r2SCAN run on NaInGe in F-43m, cubic, neutral Vac_In defect, 24 atoms per supercell finished: average outward displacement of the defect's nearest neighbors = 0.105 Å, maximum displacement of a host atom from its unrelaxed position = 0.153 Å